Simulation summary

hexagonal ordered InTa0.5Nb0.5N2 (P-6m2, no. 187), carbon-on-nitrogen substitution (CN) (next to 3 In and 3 Nb), 25% C by DFT (PBEsol) -> DOS near EF (about ±0.4 eV) 0.361 states/eV per atom
triclinic Y2Nb2C3 (P-1, no. 2), neutral yttrium on the niobium site (YNb), 35-atom cell by optB88-vdW -> DOS near EF (about ±0.4 eV) 0.462 states/eV per atom
monoclinic RuRh2Pt6 (C2/m, no. 12), neutral platinum vacancy defect (VPt) (next to 6 Pt, 5 Rh and 1 Ru), 36-atom cell by DFT-LDA -> DOS near EF (about ±0.4 eV) 1.457 states/eV per atom
tetragonal Y2ScGa2 (P4/mbm, no. 127), neutral gallium vacancy defect (VGa), 30-atom cell by r2SCAN meta-GGA -> DOS near EF (about ±0.4 eV) 0.810 states/eV per atom
monoclinic Fe2Pt4Ni3 (C2/m, no. 12), neutral iron vacancy defect (VFe), 36-atom cell by r2SCAN meta-GGA -> DOS near EF (about ±0.4 eV) 0.775 states/eV per atom, degree of spin polarisation around EF -59.31 %, total magnetic moment per cell 38.65 μB, largest local spin magnetic moment μ_spin 3.394 μB
tetragonal MgHfPt14 (P4/mmm, no. 123), neutral platinum vacancy defect (VPt) (site 4 of 5), 32-atom cell by optB88-vdW -> DOS near EF (about ±0.4 eV) 1.050 states/eV per atom
WAl5 (P6322) by TM -> DOS near EF (about ±0.4 eV) 0.187 states/eV per atom
rhombohedral Ti3Nb2Al2C3 (R-3m, no. 166), neutral aluminum vacancy defect (VAl), 40-atom cell by r²SCAN+D3(BJ)-ATM -> DOS near EF (about ±0.4 eV) 0.406 states/eV per atom
cubic PdSe2 (palladium diselenide) (Pa-3, no. 205) by r2SCAN meta-GGA -> DOS near EF (about ±0.4 eV) 0.553 states/eV per atom
triclinic AuCuSn2 (P-1, no. 2), arsenic-on-tin substitution (AsSn) (site 3 of 3), 1 in 12 by r2SCAN meta-GGA -> DOS near EF (about ±0.4 eV) 0.355 states/eV per atom
orthorhombic Mn2Zn5Ga (Pbam, no. 55), indium-on-gallium substitution (InGa), 1 in 4 by BEEF-vdW -> DOS near EF (about ±0.4 eV) 0.462 states/eV per atom, degree of spin polarisation around EF -16.33 %, total magnetic moment per cell 20.34 μB, largest local spin magnetic moment μ_spin 2.780 μB
Zr2TaS6, neutral tantalum on the zirconium site (TaZr) in a sheet, 27-atom cell by WC (remark: doubtful: the cells may differ in a second way, such as a distortion that only some of them made, so their differences needn't come from the stated change) -> DOS near EF (about ±0.4 eV) 0.315 states/eV per atom
rhombohedral BaPtPd2Ga4 (R-3m, no. 166) by GAM -> DOS near EF (about ±0.4 eV) 0.430 states/eV per atom
cubic Nb12BiSb3 (Fm-3, no. 202) by MS2 -> DOS near EF (about ±0.4 eV) 0.674 states/eV per atom
rock-salt indium(III) arsenide (Fm-3m, no. 225), hafnium-on-indium substitution (HfIn), 1 in 16 by DFT (PBEsol) -> DOS near EF (about ±0.4 eV) 0.505 states/eV per atom
trigonal TaVN (P3m1, no. 156) by vdW-DF-cx -> DOS near EF (about ±0.4 eV) 0.531 states/eV per atom
Cs2Ag2CrTe4 (C2/m) by r2SCAN meta-GGA -> DOS near EF (about ±0.4 eV) 0.410 states/eV per atom, degree of spin polarisation around EF 14.24 %, largest local spin magnetic moment μ_spin 3.411 μB
D019 MoCo3 (P63/mmc, no. 194), zinc-on-cobalt substitution (ZnCo), 1 in 18 by HSE06 hybrid DFT -> DOS near EF (about ±0.4 eV) 0.533 states/eV per atom, degree of spin polarisation around EF 11.79 %, total magnetic moment per cell 29.84 μB, largest local spin magnetic moment μ_spin 1.930 μB
tetragonal Ti5Pt3 (P-4m2, no. 115), cobalt-on-platinum substitution (CoPt) (12-fold site), 1 in 12 by DFT (PBEsol) -> DOS near EF (about ±0.4 eV) 0.880 states/eV per atom
xifengite (Fe5Si3), platinum-on-iron substitution (PtFe) (15-fold site), 1 in 20 by DFT-LDA -> DOS near EF (about ±0.4 eV) 0.970 states/eV per atom, degree of spin polarisation around EF -32.22 %, total magnetic moment per cell 26.94 μB, largest local spin magnetic moment μ_spin 1.712 μB
cubic Mg2Sc6C (Fm-3m, no. 225), neutral scandium vacancy defect (VSc), 36-atom cell by r2SCAN meta-GGA -> DOS near EF (about ±0.4 eV) 0.996 states/eV per atom
tetragonal CaIn2Bi (P4/mmm, no. 123) by r2SCAN meta-GGA -> DOS near EF (about ±0.4 eV) 0.425 states/eV per atom
tetragonal Rh3NiZn4 (P4/mmm, no. 123), iridium-on-rhodium substitution (IrRh) (8-fold site), 1 in 12 by TM (remark: doubtful) -> DOS near EF (about ±0.4 eV) 0.611 states/eV per atom
trigonal GdIrIn (P31m, no. 157), nickel-on-iridium substitution (NiIr) (next to 6 Gd and 3 In), 1 in 9 by DFT (PBEsol) -> DOS near EF (about ±0.4 eV) 0.728 states/eV per atom, degree of spin polarisation around EF -3.87 %, total magnetic moment per cell 63.56 μB, largest local spin magnetic moment μ_spin 6.990 μB